{"formula": "Li2Ba2AsBi", "sg": "#40", "xc": "DFT-HSE06", "energy relative to the P-6m2 order [meV/atom]": -2.212}
{"formula": "La2S2HF", "sg": "Pmma", "xc": "DFT-HSE06", "energy relative to the P-6m2 order [meV/atom]": 4.454}
{"formula": "Cr2CN", "sg": "#59", "xc": "PET-OMat-S (machine-learned potential)", "energy relative to the P-6m2 order [meV/atom]": 6.901}
{"formula": "Mg4Pd2GaAl", "sg": "#174", "xc": "MS-B86bl", "remark": "doubtful: it includes the strain energy of another functional's geometry", "energy relative to the P-6m2 order [meV/atom]": -1.623}
{"formula": "Zr3CN2", "sg": "P-3m1", "xc": "LAK", "remark": "doubtful: it includes the strain energy of another functional's geometry", "energy relative to the P-6m2 order [meV/atom]": -4.251}